Computed values

Task: estimate the SevenNet-l3i5 (machine-learned potential) result for SrAl2ZrO6 [R32].
Answer: volume 10.5 Å³/atom

Task: estimate the PBE+D3(BJ) result for VPtTe4 [P2/m] (-2.4% uniaxial strain along [100], other dimensions held).
Answer: ⟨dNN⟩ 2.682 Å, shortest Te nearest-neighbour distance 2.668 Å and longest Te–neighbour distance in the first coordination sphere 2.732 Å

Task: estimate the PBEsol result for MgCd2ZnO4 [Pm] (+3.6% biaxial strain in the (001) plane, other dimensions held).
Answer: strain energy Es 21.50 meV/atom and mean biaxial stress (tension positive) 6.942 GPa

Q: What does PBE give for MgZnSn2O6 [R3] (on the lattice of MgZnGe2O6)?
A: The calculated Eg is 2.43 eV.